Calculated properties

According to optB88-vdW+SOC, UPdAl in P-62m has a density of states within about 0.2 eV of the Fermi level of 1.718 states/eV per atom, a largest spin moment on one atom of 1.721 μB and a largest orbital moment on one atom, in size of 1.905 μB.

At the LDA (VWN) level, VMn2 in Fd-3m shows a density of states within about 0.2 eV of the Fermi level of 1.755 states/eV per atom.

At the DFT-PBEsol level, Cd6SnSiNF in F-43m (remark: doubtful) shows a density of states within about 0.2 eV of the Fermi level of 0.337 states/eV per atom.

At the DFT-PBEsol level, Sc5P4Sb in R-3m shows a density of states within about 0.2 eV of the Fermi level of 0.212 states/eV per atom.